Computed values

We ran the learned potential PET-OMat (on structures that it relaxed and DFT didn't) on CaMn2F6 [C2/m] (ion: F, by: vacancy) and found that its vacancy-mediated F migration barrier (MLIP) is 0.38 eV.